Simulation summary

When CHCHCHCHCHCH(ads) on Co(0001) is calculated with r2SCAN+rVV10//rev-vdW-DF2 (remark: the same calculation in rev-vdW-DF2 missed its lab check), the formation energy referenced to gas-phase CH4 and H2 is 6.34 eV.

We ran rev-vdW-DF2 on adsorbed cyclo-CH(Si)CHCHCHCH on the Si-terminated (210) surface of HfSi (indexed with b < c < a) (remark: this method missed its lab check) and found that its formation energy w.r.t. SiH4(g) + CH4(g) + H2(g) is 5.21 eV.